aqueous [Cd(C2H3O2)(OH)(H2O)3], distorted trigonal bipyramidal, singlet, ligand bound by 1 carboxyl O; ligand, in any protonation state: acetate | B3LYP-D4/C-PCM with no outer waters | O–H bond length of the H with the most positive partial charge: 0.971 angstrom | zero-point vibrational energy: 350.9 kJ/mol | CN(Cd): 5
[Co(CH<sub>2</sub>N<sub>5</sub>)(OH)(H<sub>2</sub>O)<sub>4</sub>]+ (solvent: water), octahedral, singlet, ligand bound by 1 ring N; ligand, in any protonation state: 5-aminotetrazolate | B3LYP-D4/C-PCM with no outer waters (remark: a structure keeps a stray imaginary mode) | O–H bond length of the H with the most positive partial charge: 0.974 angstrom | zero-point vibrational energy: 449.5 kJ/mol | CN(Co): 6